Calculated properties

The (100) surface plane of Fe2Nd2O3Se2 (No. 139) (3.9 Å slab) was studied in PET-OMat-S (machine-learned potential), where its surface energy γ equals 0.7 J/m^2.

Ag3K2RbC6 (No. 12) was studied in DFT (r2SCAN), where its volumetric mass density equals 3.106 g/cm^3, its mean nearest-neighbour (NN) spacing equals 1.898 angstrom, its a-axis length equals 12.21 angstrom, its unit-cell parameter b equals 6.150 angstrom, its c equals 8.106 angstrom and its conventional unit cell angle β equals 100.8 °.

The (110) surface plane of MoNb2Zr (No. 123) (6.8 Å slab) was studied in DFT (LDA), where its mean density of states in a window of roughly ±0.2 eV centred on EF equals 1.340 states/eV per atom.

Within hybrid DFT (HSE06), the (10-10) surface plane of Zn4La3Mg (No. 166) (5.8 Å slab) is found to have a calculated E_gap of 0.0 eV.

Substitutional Sc on the Ga site in wurtzite GaP (substituted fraction x = 1/18) was studied in DFT (r2SCAN), where its a-axis length equals 3.865 angstrom, its c equals 6.365 angstrom, its ⟨d⟩ from the doped site to its 4 NNs equals 2.517 angstrom and its ΔV/V (per-atom volumes) equals 1.656 %.

Within DFT (PBEsol), Au substituting for Mg (site 1 of 2) in clinopyroxene MgGeO3 (C2/c) (1 in 8) is found to have a total magnetic moment per cell of 1 μB and a maximum local spin moment of 0.498 μB.

LiPoO2Br (No. 11) was studied in DFT (r2SCAN), where its calculated Eg (direct) equals 3.788 eV.

Within MACE-MPA-0 (machine-learned potential), the (11-20) surface plane of Hf3O (No. 182) (13.8 Å slab) is found to have a surface energy γ of 2.1 J/m^2.

Substitutional Hf on the Ta site (site 1 of 2) in 1T'-TaTe2 (No. 12) (substituted fraction x = 1/9) was studied in DFT (LDA), where its mean density of states in a window of roughly ±0.4 eV centred on EF equals 0.439 states/eV per atom.

Substitutional Zn on the Al site (12-fold site) in Al5CoY (No. 123) (substituted fraction x = 1/20) was studied in DFT (r2SCAN) (remark: doubtful: the k-mesh, or the interpolation on it, may be too coarse), where its mean density of states in a window of roughly ±0.4 eV centred on EF equals 0.275 states/eV per atom.

Within SevenNet-0 (machine-learned potential), the (110) surface of V4CrMn3 (P4/mmm) (10.1 Å film) is found to have a surface energy γ of 2.9 J/m^2.

Substitutional Sr on the Rb site in BaRbBr3 (No. 59) (substituted fraction x = 1/6) was studied in r2SCAN+rVV10 (remark: doubtful: it includes the strain energy of another functional's geometry), where its substitutional energy equals 0.5 eV.